Simulation summary

1. Cu2PtSi (space group P21/m): r2SCAN meta-GGA formation energy from the elements -0.26 eV atom⁻¹
2. MoCrC2 (space group Pmm2): DFT (PBEsol) formation energy from the elements -0.10 eV atom⁻¹
3. NaCu2O2 (sodium copper oxide) (space group C2/m, No. 12): r2SCAN+U formation energy from the elements -1.06 eV atom⁻¹
4. Si2Bi2Se (space group R-3m): r2SCAN+rVV10 formation energy from the elements 0.18 eV atom⁻¹
5. tungsten mononitride (space group Pnma, No. 62): r2SCAN meta-GGA formation energy from the elements -0.27 eV atom⁻¹ [measured: WN (phase not stated): formation enthalpy = -24 kJ/mol]
6. FeScSe3 (iron scandium selenide) (space group C2/m, No. 12): r2SCAN+rVV10 formation energy from the elements -1.11 eV atom⁻¹
7. Zr2TiN4 (zirconium titanium nitride) (space group Fd-3m, No. 227): r2SCAN meta-GGA formation energy from the elements -1.63 eV atom⁻¹
8. elemental boron (space group Pnnm, No. 58): r2SCAN meta-GGA formation energy from the elements 0.03 eV atom⁻¹ [measured: B (amorphous): formation enthalpy = 0.9 kcal/mol (298.15 K, relative to beta crystalline boron)]
9. Tl4SnS3 (thallium tin sulfide) (space group Cc, No. 9): r2SCAN+rVV10 formation energy from the elements -0.43 eV atom⁻¹
10. Y2CoRu2 (space group Cmce): r2SCAN meta-GGA formation energy from the elements -0.23 eV atom⁻¹
11. intermetallic MnPd4Ag (space group P4/mmm, No. 123): DFT (PBEsol) formation energy from the elements -0.12 eV atom⁻¹
12. BiPtO4 (bismuth platinum oxide) (space group P2/c, No. 13): r2SCAN+rVV10 formation energy from the elements -0.86 eV atom⁻¹
13. cobaltic fluoride (space group C2/m, No. 12): HSE06 hybrid DFT formation energy from the elements -2.25 eV atom⁻¹ [measured: CoF3 (R-3c): formation enthalpy = -185 kcal/mol, or -2.01 eV/atom (298 K)]
14. Cu2NiF8 (copper nickel fluoride) (space group C2, No. 5): r2SCAN+U formation energy from the elements -1.79 eV atom⁻¹
15. LaRuF7 (space group P212121): r2SCAN+rVV10 formation energy from the elements -3.10 eV atom⁻¹
16. Sr3Tc4O12 (strontium technetium oxide) (space group Im-3m, No. 229): r2SCAN meta-GGA formation energy from the elements -2.23 eV atom⁻¹